Task: estimate the r²SCAN result for the monoclinic NaSrSbO4 (1 0 2) surface (P2_1/c).
Answer: surface energy per unit area 0.8 J m⁻²

Task: estimate the r²SCAN result for monoclinic K2Zn2ZrOS4 (C2/m).
Answer: enthalpy of formation -1.5 eV atom⁻¹

Task: estimate the r²SCAN result for the He(i) defect in triclinic CuTa2O6 (copper(II) tantalate) (P1).
Answer: net cell magnetic moment change ΔM for one added He atom 0.00 μ_B

Q: What does r²SCAN give for CaMgSe2 (R-3m)?
A: The G-modulus is 37 GPa and the E-modulus is 92 GPa.

Task: estimate the RPBE result for the hexagonal K2Au3Si4O8 (0001) surface (P6/mmm) (remark: on the K side of (0001), next to Au and K).
Answer: RPBE activation energy for H2 dissociation from the gas phase 1.61 eV, ETS for H2 dissociation in RPBE 1.61 eV and RPBE dissociative adsorption energy of H2 (adjacent fragments) 1.16 eV

Task: estimate the r2SCAN+U result for CdNi4O5 (P4/nmm).
Answer: G-modulus 81 GPa and E-modulus 210 GPa

Task: estimate the r2SCAN+rVV10 result for the orthorhombic NaPt2Al (0 1 0) surface (Cmcm).
Answer: work function 3.3 eV

Task: estimate the DD-r2SCANH with spin-orbit coupling result for NaLaTe2 (R-3m).
Answer: lowest direct band-to-band transition energy minus band gap in DD-r2SCANH 0.79 eV

Q: What does r²SCAN give for tetragonal Rb2NaTmF6 (I4/m)?
A: The enthalpy of formation is -3.6 eV atom⁻¹.

Q: What does r²SCAN give for monoclinic OsSi22O44(PO4) (C2)?
A: The ρ is 2.81 g/cm³, the decomposition energy ΔEd (compound minus competing phases) is 69 meV/atom and the atomization energy per atom is 6.32 eV atom⁻¹.

Task: estimate the r²SCAN result for the tetragonal ThPt5Si (0 0 1) surface (P4/mmm).
Answer: surface energy per unit area 1.4 J m⁻²

Q: What does PBEsol give for rhombohedral Zr3C2As2 (R-3m)?
A: The mean atomic volume is 15 Å³ per atom.

Q: What does r²SCAN give for the monoclinic MnOs2 (0 0 1) surface (P2/m)?
A: The surface energy per unit area is 2.9 J m⁻².

Task: estimate the r²SCAN result for the (111) surface of NbNiAl (F-43m) (no spin) (remark: may be polar).
Answer: surface energy per unit area 2.3 J m⁻²

Task: estimate the r²SCAN result for orthorhombic MnZnGe (Amm2).
Answer: enthalpy of formation 0.0 eV atom⁻¹

Q: What does HSE06 give for NaLiSbAsO6 (R3)?
A: The calculated Eg is 5.1 eV.

Task: estimate the r2SCAN+rVV10 result for orthorhombic AlNbBr8 (Cmcm).
Answer: mean atomic volume 32 Å³ per atom

Q: What does r²SCAN give for tetragonal HfZr4C4 (I4/m)?
A: The surface formation energy of the most favourable termination of the easiest face at the C-rich extreme is 1.73 J m⁻² and the Φ (lowest-energy face, lowest-energy termination, C-rich limit) is 3.48 eV.

Task: estimate the r²SCAN result for Ti3Mo4PtB8 (Pmmm) (element: Pt).
Answer: surface energy of the most stable facet and termination 2.16 J m⁻², electron work function for the energetically most favorable surface orientation and termination 5.15 eV and Pt fraction of the lowest-energy surface in top view 82 %

Task: estimate the r²SCAN result for the tetragonal TaPt5Si (0 0 1) surface (P4/mmm).
Answer: work function 5.2 eV

Task: estimate the r²SCAN result for the hexagonal Zr2CdO (10-13) surface (P6_3/mmc).
Answer: surface energy per unit area 1.3 J m⁻²

Q: What does r2SCAN+U give for tetragonal Fe2CrO4 (chromium ferrite) (P4_122) (remark: the magnetic order is undecided)?
A: The energy change from FM to the most stable non-FM ordering is -76 meV per magnetic atom.

Q: What does HSE06 give for rhombohedral ordered In0.25Ga0.75BO3 (R32)?
A: The calculated minimum direct band gap is 4.72 eV.

Q: What does r2SCAN+rVV10 give for the trigonal HgCd2F6 (01-11) surface (P-3m1)?
A: The surface energy per unit area is 0.6 J m⁻².

Q: What does r²SCAN give for rhombohedral CoIr2B2 (R-3m)?
A: The ρ is 14.58 g/cm³ and the total density of states (TDOS) at EF is 0.44 per eV per atom.

Task: estimate the r²SCAN result for monoclinic Sc6N5F (C2/m).
Answer: magnetic moment per atom 0.0 Bohr magnetons per atom

Task: estimate the r2SCAN+rVV10 result for AlP (Pbca).
Answer: enthalpy of formation -0.7 eV atom⁻¹
When AlP (F-43m) is measured, the formation enthalpy is -0.8628 eV/atom (single crystal, 298 K).

Q: What does r2SCAN+rVV10 give for tetragonal AgCuAl2Te4 (I-4)?
A: The enthalpy of formation is -0.4 eV atom⁻¹.

Task: estimate the r²SCAN result for monoclinic Lu7HfV8O24 (Pm).
Answer: G-modulus 79 GPa and E-modulus 211 GPa

Task: estimate the r2SCAN+rVV10 result for rhombohedral CsNaO (R-3m).
Answer: compression modulus 21 GPa

Q: What does r²SCAN give for CuAu-type NiPt?
A: The ρ is 16.06 g/cm³, the decomposition energy ΔEd (compound minus competing phases) is -14 meV/atom, the atomization energy per atom is 5.30 eV atom⁻¹ and the total density of states (TDOS) at EF is 1.01 per eV per atom.

Task: estimate the HSE06 result for monoclinic GdSc22CrTe12Se24 (Pm).
Answer: calculated Eg 1.2 eV